Computed values

| compound | symmetry | theory | result |
|---|---|---|---|
| VCr2Rh9 | P4/mmm | r2SCAN meta-GGA | N_3d(E_F) of V in states/(eV·V atom) 0.99; N_3d(E_F) of Cr in states/(eV·Cr atom) 1.00; N_4d(E_F) of Rh in states/(eV·Rh atom) 0.83 |
| GaZr2 | I4/mcm | r2SCAN meta-GGA | N_4d(E_F) of Zr in states/(eV·Zr atom) 0.99; N_4s(E_F) of Ga in states/(eV·Ga atom) 0.018; N_4p(E_F) of Ga in states/(eV·Ga atom) 0.32 |
| HSc2 | Pna21 | r2SCAN meta-GGA | N_3d(E_F) of Sc in states/(eV·Sc atom) 0.80; N_1s(E_F) of H in states/(eV·H atom) 0.010 |
| CaRhSr3 | Ima2 | r2SCAN meta-GGA | N_4d(E_F) of Sr in states/(eV·Sr atom) 0.55; N_3d(E_F) of Ca in states/(eV·Ca atom) 0.34; N_4d(E_F) of Rh in states/(eV·Rh atom) 0.19 |
| MgPd7Te2 | I4/mmm | r2SCAN meta-GGA | N_4d(E_F) of Pd in states/(eV·Pd atom) 0.37; N_5s(E_F) of Te in states/(eV·Te atom) 0.022; N_5p(E_F) of Te in states/(eV·Te atom) 0.65 |
| AuSr5Zn2 | I4/mcm | r2SCAN meta-GGA | N_4d(E_F) of Sr in states/(eV·Sr atom) 0.84; N_5d(E_F) of Au in states/(eV·Au atom) 0.038; N_3d(E_F) of Zn in states/(eV·Zn atom) 0.006 |
| Fe15Mn2Sm2 | R-3m | r2SCAN meta-GGA | N_5d(E_F) of Sm in states/(eV·Sm atom) 0.51; N_3d(E_F) of Mn in states/(eV·Mn atom) 0.73; N_3d(E_F) of Fe in states/(eV·Fe atom) 0.68 |
| MnPt9Sb2 | P4/mmm | r2SCAN meta-GGA | N_3d(E_F) of Mn in states/(eV·Mn atom) 0.041; N_5d(E_F) of Pt in states/(eV·Pt atom) 0.43; N_5s(E_F) of Sb in states/(eV·Sb atom) 0.007; N_5p(E_F) of Sb in states/(eV·Sb atom) 0.13 |
| AuCaGe2 | Cmcm | r2SCAN meta-GGA | N_3d(E_F) of Ca in states/(eV·Ca atom) 0.22; N_5d(E_F) of Au in states/(eV·Au atom) 0.085; N_4s(E_F) of Ge in states/(eV·Ge atom) 0.060; N_4p(E_F) of Ge in states/(eV·Ge atom) 0.29 |
| As4HfNi2Pd2Ti2 | Pm | r2SCAN meta-GGA | N_5d(E_F) of Hf in states/(eV·Hf atom) 0.16; N_3d(E_F) of Ti in states/(eV·Ti atom) 0.37; N_3d(E_F) of Ni in states/(eV·Ni atom) 0.16; N_4d(E_F) of Pd in states/(eV·Pd atom) 0.059; N_4s(E_F) of As in states/(eV·As atom) 0.003; N_4p(E_F) of As in states/(eV·As atom) 0.065 |
| In2Ir3Nb | P4/mmm | r2SCAN meta-GGA | N_4d(E_F) of Nb in states/(eV·Nb atom) 1.21; N_5d(E_F) of Ir in states/(eV·Ir atom) 0.42; N_5s(E_F) of In in states/(eV·In atom) 0.033; N_5p(E_F) of In in states/(eV·In atom) 0.13 |
| TaRhPt | Imm2 | r2SCAN meta-GGA | N_5d(E_F) of Ta in states/(eV·Ta atom) 0.71; N_4d(E_F) of Rh in states/(eV·Rh atom) 0.50; N_5d(E_F) of Pt in states/(eV·Pt atom) 0.32 |
| Bi4CuLa2Ni | P-4m2 | r²SCAN+rVV10 | N_5d(E_F) of La in states/(eV·La atom) 0.41; N_4f(E_F) of La in states/(eV·La atom) 0.11; N_3d(E_F) of Ni in states/(eV·Ni atom) 0.85; N_3d(E_F) of Cu in states/(eV·Cu atom) 0.11; N_6s(E_F) of Bi in states/(eV·Bi atom) 0.021; N_6p(E_F) of Bi in states/(eV·Bi atom) 0.36 |
| AsBi2Te3Y6 | C2/m | r²SCAN+rVV10 | N_4d(E_F) of Y in states/(eV·Y atom) 0.59; N_6s(E_F) of Bi in states/(eV·Bi atom) 0.005; N_6p(E_F) of Bi in states/(eV·Bi atom) 0.083; N_4s(E_F) of As in states/(eV·As atom) 0.003; N_4p(E_F) of As in states/(eV·As atom) 0.033; N_5s(E_F) of Te in states/(eV·Te atom) 0.003 |
| In2Pt2Zn | Immm | r2SCAN meta-GGA | N_5d(E_F) of Pt in states/(eV·Pt atom) 0.21; N_3d(E_F) of Zn in states/(eV·Zn atom) 0.010; N_5s(E_F) of In in states/(eV·In atom) 0.090; N_5p(E_F) of In in states/(eV·In atom) 0.33 |
| AsSn4Te7 | P-3m1 | r²SCAN+rVV10 | N_5s(E_F) of Sn in states/(eV·Sn atom) 0.22; N_5p(E_F) of Sn in states/(eV·Sn atom) 0.12; N_4s(E_F) of As in states/(eV·As atom) 0.055; N_4p(E_F) of As in states/(eV·As atom) 0.22; N_5s(E_F) of Te in states/(eV·Te atom) 0.012; N_5p(E_F) of Te in states/(eV·Te atom) 0.40 |
| Po6Rb2U3 | C2/m | r²SCAN+rVV10 | N_6d(E_F) of U in states/(eV·U atom) 0.16; N_5f(E_F) of U in states/(eV·U atom) 1.08; N_6p(E_F) of Po in states/(eV·Po atom) 0.15 |
| Y4Rh3Pd | P4/mmm | r2SCAN meta-GGA | N_4d(E_F) of Y in states/(eV·Y atom) 0.41; N_4d(E_F) of Rh in states/(eV·Rh atom) 0.51; N_4d(E_F) of Pd in states/(eV·Pd atom) 0.16 |
| CeP2Pd2 | I4/mmm | r2SCAN meta-GGA | N_5d(E_F) of Ce in states/(eV·Ce atom) 0.30; N_4f(E_F) of Ce in states/(eV·Ce atom) 0.57; N_4d(E_F) of Pd in states/(eV·Pd atom) 0.16; N_3p(E_F) of P in states/(eV·P atom) 0.18 |
| Sc4PtZnGa2 | R-3m | r2SCAN meta-GGA | N_3d(E_F) of Sc in states/(eV·Sc atom) 0.55; N_5d(E_F) of Pt in states/(eV·Pt atom) 0.30; N_3d(E_F) of Zn in states/(eV·Zn atom) 0.008; N_4s(E_F) of Ga in states/(eV·Ga atom) 0.029; N_4p(E_F) of Ga in states/(eV·Ga atom) 0.20 |
| Al6OSi8Sr13 | C2/m | r2SCAN meta-GGA | N_4d(E_F) of Sr in states/(eV·Sr atom) 0.22; N_3p(E_F) of Al in states/(eV·Al atom) 0.29; N_3p(E_F) of Si in states/(eV·Si atom) 0.19; N_2p(E_F) of O in states/(eV·O atom) 0.019 |
| AgGa4Se7 | Pmn21 | r²SCAN+rVV10 | N_4d(E_F) of Ag in states/(eV·Ag atom) 0.027; N_4s(E_F) of Ga in states/(eV·Ga atom) 0.002; N_4p(E_F) of Ga in states/(eV·Ga atom) 0.008; N_4p(E_F) of Se in states/(eV·Se atom) 0.094 |
| Sr2Mg16Zn | R3m | r2SCAN meta-GGA | N_4d(E_F) of Sr in states/(eV·Sr atom) 1.12; N_3d(E_F) of Zn in states/(eV·Zn atom) 0.003 |
| Al9Cu4Sc11 | Cmmm | r2SCAN meta-GGA | N_3d(E_F) of Sc in states/(eV·Sc atom) 0.86; N_3d(E_F) of Cu in states/(eV·Cu atom) 0.11; N_3p(E_F) of Al in states/(eV·Al atom) 0.25 |
| Al2FeRu | P4/mmm | r2SCAN meta-GGA | N_3d(E_F) of Fe in states/(eV·Fe atom) 1.06; N_4d(E_F) of Ru in states/(eV·Ru atom) 0.42; N_3p(E_F) of Al in states/(eV·Al atom) 0.11 |
| CHfSnZr | P-3m1 | r2SCAN meta-GGA | N_5d(E_F) of Hf in states/(eV·Hf atom) 0.46; N_4d(E_F) of Zr in states/(eV·Zr atom) 0.69; N_5s(E_F) of Sn in states/(eV·Sn atom) 0.022; N_5p(E_F) of Sn in states/(eV·Sn atom) 0.22; N_2p(E_F) of C in states/(eV·C atom) 0.060 |
| Cr2Pd9Pt | P4/mmm | r2SCAN meta-GGA | N_3d(E_F) of Cr in states/(eV·Cr atom) 1.62; N_4d(E_F) of Pd in states/(eV·Pd atom) 1.26; N_5d(E_F) of Pt in states/(eV·Pt atom) 1.58 |
| Ag3Ba2In4Pd | P-4m2 | r2SCAN meta-GGA | N_5d(E_F) of Ba in states/(eV·Ba atom) 0.65; N_4d(E_F) of Pd in states/(eV·Pd atom) 0.21; N_4d(E_F) of Ag in states/(eV·Ag atom) 0.068; N_5s(E_F) of In in states/(eV·In atom) 0.063; N_5p(E_F) of In in states/(eV·In atom) 0.82 |
| VFeIrPt | Pmmm | r2SCAN meta-GGA | N_3d(E_F) of V in states/(eV·V atom) 0.97; N_3d(E_F) of Fe in states/(eV·Fe atom) 0.37; N_5d(E_F) of Ir in states/(eV·Ir atom) 0.29; N_5d(E_F) of Pt in states/(eV·Pt atom) 0.17 |
| Nb5Ru4V | P4/mmm | r2SCAN meta-GGA | N_4d(E_F) of Nb in states/(eV·Nb atom) 1.00; N_3d(E_F) of V in states/(eV·V atom) 0.92; N_4d(E_F) of Ru in states/(eV·Ru atom) 0.77 |
| BiCa5 | Cmmm | r2SCAN meta-GGA | N_3d(E_F) of Ca in states/(eV·Ca atom) 0.52; N_6s(E_F) of Bi in states/(eV·Bi atom) 0.007; N_6p(E_F) of Bi in states/(eV·Bi atom) 0.13 |
| In2Ta3S6 | R32 | r2SCAN meta-GGA | N_5s(E_F) of In in states/(eV·In atom) 0.021; N_5p(E_F) of In in states/(eV·In atom) 0.057; N_5d(E_F) of Ta in states/(eV·Ta atom) 0.66; N_3p(E_F) of S in states/(eV·S atom) 0.066 |